{"compound": "Ba3La", "space_group": "Fm-3m", "method": "DFT (r2SCAN)", "density [g/cm³]": 4.139, "mean distance to the nearest neighbour [Å]": 4.156, "lattice constant a [Å]": 9.597, "mean distance from the La site to its 8 nearest neighbours [Å]": 4.156}
{"compound": "BaIn4GeSi2", "space_group": "P4/mmm, No. 123", "method": "DFT (PBEsol)", "density of states within about 0.2 eV of the Fermi level [states/eV per atom]": 0.414, "shear modulus (Hill average) [GPa]": 7.65, "Young's modulus (Hill average) [GPa]": 21.75, "elastic constant C11 [GPa]": 56.84, "elastic constant C12 [GPa]": 32.29, "elastic constant C13 [GPa]": 45.53}
{"compound": "Mg4SeTe3", "space_group": "I-42m, No. 121", "method": "HISS+SOC", "calculated band gap [eV]": 3.21}
{"compound": "BaSrBi2O2Se3", "space_group": "Cm", "method": "DFT (PBEsol)", "shear modulus (Hill average) [GPa]": 22.18, "Young's modulus (Hill average) [GPa]": 56.70, "highest zone-centre vibration of the computed cell [cm⁻¹]": 523.9, "energy of mixing from Sr2Bi2O2Se3 and Ba2Bi2O2Se3 in the C2/m structure [meV/atom]": 3.802, "Poisson's ratio (Hill average)": 0.278, "longitudinal speed of sound in a polycrystal [km/s]": 3.272}
{"compound": "Ta5Bi", "space_group": "Cmmm, No. 65", "method": "DFT (LDA)", "density of states within about 0.4 eV of the Fermi level [states/eV per atom]": 0.762}
{"compound": "Zr2N", "space_group": "P42/mnm", "method": "HSE12s+SOC", "density of states within about 0.2 eV of the Fermi level [states/eV per atom]": 0.377}
{"compound": "Ge3SSeTe4", "space_group": "P3m1, No. 156", "method": "rVV10", "density of states within about 0.2 eV of the Fermi level [states/eV per atom]": 0.666}
{"compound": "CoNi3In4", "space_group": "Im-3m, No. 229", "method": "r2SCAN+rVV10", "volume [Å³ per atom]": 15.0}
{"compound": "Mg6SO3Se2", "space_group": "P1", "method": "SevenNet-l3i5 (machine-learned potential)", "volume [Å³ per atom]": 17.8}
{"compound": "Mg2CoZn2Ag", "space_group": "C2/m, No. 12", "method": "DFT (PBEsol)", "lowest optical phonon at the zone centre (negative if imaginary) [cm⁻¹]": 69.30}
{"compound": "La2PdZnAs2O2", "space_group": "P-4m2, No. 115", "system": "uniaxial strain ε = +1.6% along [100]", "method": "MACE-MPA-0 (machine-learned potential)", "volume [Å³ per atom]": 18.5}
{"compound": "scheelite-type barium tungstate", "system": "at 3 GPa", "method": "DFT (r2SCAN)", "change in volume [%]": -4.229}
{"compound": "NaLa2InTe4", "space_group": "P2/m", "method": "GW (G0W0@PBE)", "calculated smallest direct gap [eV]": 1.321}
{"compound": "Y2Pt3Zn", "space_group": "R-3m, No. 166", "method": "DFT (r2SCAN)", "density [g/cm³]": 12.47, "mean distance to the nearest neighbour [Å]": 2.758, "lattice constant a [Å]": 5.539, "lattice constant c [Å]": 12.46, "mean distance from the Pt site to its 12 nearest neighbours [Å]": 2.928}
{"compound": "β-KrF2", "space_group": "P42/mnm", "method": "r2SCAN+rVV10", "volume [Å³ per atom]": 19.2}
{"compound": "Pt3SeS3Te2", "space_group": "P3m1", "system": "-1.2% biaxial strain in the (0001) plane", "method": "HSE06+D3(BJ)", "calculated band gap [eV]": 0.00}